We ran GGA-PBE on a neutral Li-on-Be antisite in Be2Li (Fd-3m) (48-atom cell, Be-rich) and found that its defect formation enthalpy ΔHf is 0.5 eV.
When a neutral Mo vacancy defect (Vac_Mo) in a sheet of MoTe2 (Te-rich environment, 36 atoms per supercell) is calculated with LDA, the defect formation enthalpy ΔHf is 3.4 eV.
We ran MACE-MPA-0 (machine-learned potential) on a neutral Nb vacancy defect (Vac_Nb) in WC-type NbN (P-6m2) (Nb-rich environment, 54 atoms per supercell) and found that its defect formation enthalpy ΔHf is 2.4 eV.
We ran GGA-PBEsol on a neutral Ga vacancy in GaAl2Sb3 (Cm) (36-atom cell, from the pure elements) (remark: doubtful) and found that its defect formation enthalpy ΔHf is 2.3 eV.
We ran PET-MAD-S 1.6 (machine-learned potential) on neutral antisite Al on the Si sublattice (Al_Si) in CuAl2SiN4 (P-6m2) (32-atom simulation cell, with respect to the elemental phases) and found that its defect formation enthalpy ΔHf is -0.3 eV.
We ran GGA-PBEsol on a neutral N vacancy defect (Vac_N) (site 3 of 4) in Ge3Sn3N8 (C2) (28-atom simulation cell, with respect to the elemental phases) and found that its defect formation enthalpy ΔHf is 1.8 eV.
When a neutral C vacancy defect (Vac_C) in Sr2Sc2CAs2 (P-6m2) (28-atom simulation cell, with respect to the elemental phases) is calculated with r²SCAN, the defect formation enthalpy ΔHf is 0.1 eV.
We ran revPBE+D3(BJ) on a neutral Si vacancy (site 2 of 2) in GeSi3O8 (Cmmm) (24-atom cell, from the pure elements) (remark: doubtful: it includes the strain energy of another functional's geometry) and found that its defect formation enthalpy ΔHf is 14.2 eV.
When a neutral H interstitial in TiB (Pnma) (32-atom cell, B-rich) is calculated with GGA-PBEsol, the defect formation enthalpy ΔHf is -0.5 eV.
We ran revPBE on a neutral Sr vacancy defect (Vac_Sr) in LiSrTiH6 (F-43m) (36-atom simulation cell, with respect to the elemental phases) (remark: doubtful: it includes the strain energy of another functional's geometry) and found that its defect formation enthalpy ΔHf is 0.5 eV.
We ran rVV10 on a neutral Te vacancy defect (Vac_Te) (site 2 of 4) in WMoTe4 (P2_1/m) (24-atom simulation cell, with respect to the elemental phases) and found that its defect formation enthalpy ΔHf is 1.9 eV.
We ran GGA-PBEsol on a neutral H interstitial in A15 Nb3Ga (Pm-3n) (32-atom cell, Nb-rich) and found that its defect formation enthalpy ΔHf is -0.4 eV.
We ran r²SCAN+rVV10 on a neutral P vacancy defect (Vac_P) (site 7 of 8) in In2GaAlP4 (Cm) (32-atom simulation cell, with respect to the elemental phases) (remark: doubtful: it includes the strain energy of another functional's geometry) and found that its defect formation enthalpy ΔHf is 2.7 eV.
We ran PBE+D3(BJ) on a neutral Cd vacancy defect (Vac_Cd) in CdCl2-type CdBr2 (Br-rich environment, 36 atoms per supercell) and found that its defect formation enthalpy ΔHf is 1.4 eV.
We ran r²SCAN on the neutral H interstitial (H_i) in YIn2AlO6 (R3) (40-atom simulation cell, with respect to the elemental phases) and found that its defect formation enthalpy ΔHf is 2.1 eV.
We ran GGA-PBEsol on a neutral Ge vacancy defect (Vac_Ge) in GeSi2N4 (Cc) (28-atom simulation cell, with respect to the elemental phases) and found that its defect formation enthalpy ΔHf is 8.6 eV.
We ran GGA-PBE on a neutral Si vacancy (site 4 of 4) in TiTaSi4 (Amm2) (30-atom cell, from the pure elements) (remark: doubtful: it includes the strain energy of another functional's geometry) and found that its defect formation enthalpy ΔHf is 0.1 eV.
We ran PET-OMat-S (machine-learned potential) on a neutral Zn vacancy in MgZnO2 (C2/m) (48-atom cell, from the pure elements) and found that its defect formation enthalpy ΔHf is 4.0 eV.
We ran PET-OMat-S (machine-learned potential) on a neutral S interstitial (S_i) in Pb5S3Se2 (C2/m) (30-atom simulation cell, with respect to the elemental phases) and found that its defect formation enthalpy ΔHf is 1.2 eV.
When the neutral Cu interstitial (Cu_i) in SnGeSi8 (R3m) (30-atom simulation cell, with respect to the elemental phases) is calculated with GGA-PBE, the defect formation enthalpy ΔHf is 1.4 eV.
When the neutral O interstitial (O_i) in In3GaN4 (P6_3mc) (32-atom simulation cell, with respect to the elemental phases) is calculated with GGA-PBE (remark: doubtful: it includes the strain energy of another functional's geometry), the defect formation enthalpy ΔHf is 1.8 eV.
We ran GGA-PBEsol on a neutral Au vacancy in Na2Au (I4/mcm) (24-atom cell, Na-rich) and found that its defect formation enthalpy ΔHf is 0.4 eV.
When neutral antisite Se on the Mo sublattice (Se_Mo) (next to 6 S) in MoSSe (P-6m2) (24-atom simulation cell, with respect to the elemental phases) is calculated with GGA-PBE (remark: doubtful: it includes the strain energy of another functional's geometry), the defect formation enthalpy ΔHf is 6.0 eV.
We ran PBE+D3(BJ) on a neutral Se vacancy defect (Vac_Se) (3-fold site) in Sb2Se3 (Pnma) (Se-rich environment, 40 atoms per supercell) and found that its defect formation enthalpy ΔHf is 1.7 eV.
When neutral antisite P on the As sublattice (P_As) (site 3 of 4) in Ga5AlP2As4 (Pm) (24-atom simulation cell, with respect to the elemental phases) is calculated with LDA (remark: doubtful: it includes the strain energy of another functional's geometry), the defect formation enthalpy ΔHf is -0.2 eV.
When a neutral Rh-on-Mo antisite in MoRh (R-3m) (under -1% of biaxial strain in the (0001) plane ({111} on the underlying cubic axes), 32-atom cell, Mo-rich) is calculated with r²SCAN, the defect formation enthalpy ΔHf is -0.6 eV.
When a neutral As vacancy defect (Vac_As) (site 2 of 3) in Al7P4As3 (R3m) (42-atom simulation cell, with respect to the elemental phases) is calculated with PBE+D3(BJ) (remark: doubtful: it includes the strain energy of another functional's geometry), the defect formation enthalpy ΔHf is 4.0 eV.
We ran GGA-PBEsol on a neutral Fe vacancy defect (Vac_Fe) (next to 10 Fe and 4 P) in schreibersite (Fe3P) (Fe-rich environment, 32 atoms per supercell) and found that its defect formation enthalpy ΔHf is 1.2 eV.
We ran r²SCAN on neutral antisite Zn on the Zr sublattice (Zn_Zr) in MgCu2-type ZrZn2 (Zr-rich environment, 24 atoms per supercell) and found that its defect formation enthalpy ΔHf is 1.0 eV.
We ran MACE-MPA-0+D3(BJ) (machine-learned potential) on a neutral Ga-on-S antisite in Ga4TeSe2S (P3m1) (32-atom cell, from the pure elements) and found that its defect formation enthalpy ΔHf is 2.5 eV.
We ran optB86b-vdW on a neutral Au-on-In antisite in Au2InGa2 (P63/mmc) (30-atom cell, from the pure elements) (remark: doubtful: it includes the strain energy of another functional's geometry) and found that its defect formation enthalpy ΔHf is 0.7 eV.
We ran SevenNet-l3i5 (machine-learned potential) on a neutral C interstitial (C_i) in Zr2W2C3 (R3m) (28-atom simulation cell, with respect to the elemental phases) and found that its defect formation enthalpy ΔHf is -0.3 eV.